First-principles data

## V2Pd5Pt in I4/mmm
HSE03 results
remark: not the ground state
softest optical mode frequency at q = 0 (negative if unstable): 54.32 cm⁻¹

## RbCsHg2As2 in P-3m1, No. 164
DFT-PBEsol results
softest optical mode frequency at q = 0 (negative if unstable): 30.09 cm⁻¹